Computed values

| Crystal | Space group | Case | Functional | Calculated Eg [eV] | observed |
|---|---|---|---|---|---|
| Pd9Al2Cd | P-3m1 | - | HISS | 0.00 | - |
| aluminum antimonide | - | P = 3 GPa | DD-RSH-CAM | 1.64 | AlSb (F-43m) at ambient pressure: band gap = 1.6 eV (300 K) |
| Cu₂ZnSiS₃Te | Cm | - | r2SCAN meta-GGA | 1.17 | - |
| La₂InGa | P4/mmm | - | HSE06 hybrid DFT | 0.00 | - |